Calculated properties

aqueous [Pt(NO3)(OH)(H2O)2], square planar, singlet, ligand bound by 1 O; ligand, in any protonation state: nitrate by B3LYP-D4/C-PCM with no outer waters => Pt–O(ligand) bond length 2.021 Å, Pt–OH bond length 1.979 Å, shortest Pt–OH2 bond length 2.059 Å, maximum Pt–O(water) bond length 2.106 Å